{"formula": "a free-standing (101) film of 8 cation layers cut from polar orthorhombic (Pca21) Hf0.5Zr0.5O2", "case": "polar axis c, Hf and Zr in alternate planes, at +1.5% biaxial strain, with 1 × (OH⁻ added on the positive face and H⁺ added on the negative face) per 38 Å² cell", "xc": "r²SCAN+rVV10", "remark": "not checked against measurements", "mean cation Bader charge in cation layer 7 (counted from the polarization's positive face) [e]": 2.67, "mean cation Bader charge in cation layer 8 (counted from the polarization's positive face) [e]": 2.60}